intermetallic FeGaAl(110) surface [I4mm], 10.7 Å thick by MGGAC -> work function Φ 4.5 eV
titanium nickel germanide TiNiGe, (110)-oriented slab, slab thickness of about 8 Å, indexed in the ordered cell, Ge atoms nearest the surface replaced with Sn by r2SCAN -> work function Φ 4.6 eV
intermetallic TaAu, (101)-oriented slab, t_film ≈ 12 Å, surface ∥ parent {111}_cubic, outermost Ta → Nb by HSE06 -> work function Φ 4.5 eV
In4SbTe3 [I4/mmm], (100) surface, 15.3 Å film by HSE06 -> work function Φ 4.3 eV
rhodium nickel phosphide RhNiP [P4/nmm], (100) facet, 3.5 Å thick by r2SCAN+rVV10 -> work function Φ 4.9 eV
intermetallic Au₆Cu₅In, (001)-oriented slab, t_film ≈ 13 Å, surface ∥ parent {110}_cubic, outermost Au → Ni by r2SCAN -> work function Φ 4.8 eV
La2Pd6Al, (10-10) film, about 10 Å thick (on the ordered crystal's own axes), with Lu for the outermost La by r2SCAN -> work function Φ 3.8 eV
ScAuAgGa, (110) film, about 9 Å thick, with Zn for the outermost Ag by PBEsol -> work function Φ 4.1 eV